DFT results

Calculations on a neutral nitrogen vacancy defect (next to 6 Zr) in Zr2VCN2 (P3m1, trigonal) (calculated in a cell of 24 atoms) with OFR2 yield a degree of spin polarisation around E_F of -6.43 %, a net spin magnetisation per cell of 0.113 Bohr magnetons and a largest on-site spin moment of 1.319 Bohr magnetons.